Computed values

IrSi [Pnma], free-standing 1.88 nm thick (001) film, 24 atomic layers, both faces Si-terminated and cut 0.89 Å above the next Ir layer, 300 K, current along [100] | PBEsol on rescaled r2SCAN geometries (remark: not checked against measurements) | ballistic electrical conductance per unit transverse length 3.87 G₀/nm | ballistic conductance normalised to cross-sectional area 0.160 ×10¹⁵ S/m² | ballistic conductance per unit area relative to bulk 0.799 | electrical conductivity normalized to the bulk value for the same constant relaxation time 0.507
trimethylsilylated α-cristobalite SiO2(101) (2.4 OSiMe3/nm², 2.4 OH/nm²), Cl atom (bonded to Sn; Cl-Sn 2.33 Å; one of 3 alike) of intact adsorbed SnCl4, coverage 0.61 per nm² | r2SCAN+rVV10 (remark: one of several forms of this termination) | vertical offset Δz from the highest non-H atom of the pre-adsorption surface -1.1 Å